When Cu$_2$Hf$_5$W (space group Fmmm) is calculated with DFT (LDA), the density of states within about 0.4 eV of the Fermi level is 0.993 states/eV per atom.

We ran DFT-HSE06 on a (010)-oriented surface of Cu$_2$NiSn$_4$ (space group C2/m) (thickness t = 6.2 Å) (remark: doubtful: it includes the strain energy of another functional's geometry) and found that its surface energy is 0.93 J/m2.